V5S2Se2 in I4/m, random-alloy phase | r2SCAN meta-GGA (remark: The cell didn't keep the structure that is given, since the atoms of one kind of site moved 0.16 Å together, so its values are those of a distorted form) | average volume per atom: 17 A^3/atom
orthorhombic In4Te3 in Pnnm, (010) slab, terminated by Te over In, In and Te | r2SCAN+rVV10 | outward displacement of the outermost Te atoms relative to the slab centre: -0.10 angstrom